## vertical stack of monolayer PtSe<sub>2</sub> (top) and polar monolayer CuBiP<sub>2</sub>S<sub>6</sub> (bottom), √3×√3 on 1×1 cells, rotated by 30°, the polar layer strained to fit
r²SCAN+rVV10 results
remark: not checked against measurements
CuBiP<sub>2</sub>S<sub>6</sub> layer biaxial strain: 2.18 %
magnitude of the vacuum-level difference across a freestanding CuBiP<sub>2</sub>S<sub>6</sub> layer on this lattice: 0.276 V
PtSe<sub>2</sub> layer biaxial strain: 0.00 %